First-principles data

At the GGA-PBEsol level, the (001) face of ScAgTe₂ [#113] (13.7 Å slab) shows a surface energy γ of 0.30 J/m². According to HSEsol, the (110) surface of Rb2VF2Cl4 [C2/m] (5.6 Å film) has a calculated bandgap energy of 3.07 eV. At the r²SCAN level, the (101̄0) face of LiGaPb₂O₆ [#162] (9.3 Å slab) shows an electron affinity χ of 5.71 eV. At the PET-OMAD-S (machine-learned potential) level, ordered Cd₀.₆Hg₀.₄Se₀.₂Te₀.₈ [#160] (remark: without LO-TO splitting) shows a highest Γ-point phonon frequency of 164 cm-1. According to r2SCAN+SOC, the (001) face of Mg₂La₈In [#12] (15.2 Å slab) has an electron work function of 2.99 eV. At the GGA-PBEsol level, the (100) face of YNbSi [#139] (3.9 Å slab) shows a mean density of states in a window of roughly ±0.2 eV centred on EF of 1.334 states/eV per atom. At the r²SCAN level, a neutral Ru vacancy in Ba2TiRuO6 [P4/mmm] (40-atom cell, from the pure elements) shows a formation enthalpy of 3.17 eV. At the SevenNet-l3i5 (machine-learned potential) level, Ta3Nb2Au [Cmmm] shows a polycrystalline transverse sound velocity of 1.310 km s⁻¹ and a Debye temperature derived from elastic moduli of 168.5 K.